Computed values

the Al vacancy on Al-terminated fluorite PtAl2(111), ideal cut, lowest-energy termination; RPBE (remark: not checked against measurements); 300 °C effective formation energy referred to the bulk crystal at stoichiometry: 0.85 eV
a-Al2O3 slab with 7.2 surface OH per nm², reaction OH* + HexSH → C6H13S* + H2O (HexSH = hexanethiol), simulation cell cross-section 1.11 nm²; optB88-vdW//r2SCAN+rVV10 (remark: not checked against measurements; one patch of a glass that a learned potential made; the product isn't quite the equation's; the slab has a lower form); overall reaction energy, separated reactants to separated products: -0.32 eV